DFT results

* Mo$_2$O$_3$, (10-11) film, about 10 Å thick: hybrid DFT (HSE06) calculated band gap 0.00 eV
* Ga$_2$SiTe [I$\bar{4}$2d]: hybrid DFT (HSE06) calculated band gap 1.45 eV
* RuPtNi3Al3 [Amm2]: DFT (PBEsol) calculated band gap 0.00 eV
* Hf3CoGe2 [Pnma], (001) surface, 15.4 Å film: hybrid DFT (HSE06) calculated band gap 0.00 eV
* Pb$_2$SSe$_3$Sn$_2$(110) surface [P4mm], 14.9 Å film: sX-LDA calculated band gap 0.38 eV
* CsRbH2Cl4 [I422], (100) surface, 3.6 Å film: HISS+SOC calculated band gap 6.94 eV
* Y5PtS4 [I4/mmm]: vdW-DF-cx calculated band gap 0.00 eV
* NiPt$_2$Y$_3$ [P2$_1$/m]: hybrid DFT (HSE06) calculated band gap 0.00 eV
* ThCr2Si2-type Co$_2$Si$_2$Sr(100) surface, 7.8 Å film: mBEEF calculated band gap 0.00 eV
* Al$_2$NiY(100) surface [Cmmm], 10.4 Å film: DFT (r2SCAN) calculated band gap 0.00 eV
* V3Al [P4/mmm]: PBEsol+DMFT calculated band gap 0.00 eV; vs experiment: V3Al (A15, Pm-3n): band gap 0 eV (a metal, no gap)
* F$_6$MoNa [Fm$\bar{3}$m]: PBEsol+DMFT calculated band gap 0.59 eV
* Al$_3$In$_2$Sb$_5$ [Imm2]: hybrid DFT (HSE06) calculated band gap 1.29 eV
* ErKTe$_2$ [R$\bar{3}$m]: DFT (r2SCAN) calculated band gap 0.00 eV
* Hf$_5$S$_7$Se$_3$ [Cm], sheet, 1 layer: DFT (PBEsol) calculated band gap 0.82 eV
* F$_{12}$NiTa$_2$ [P$\bar{1}$], sheet, 1 layer: hybrid DFT (HSE06) calculated band gap 6.37 eV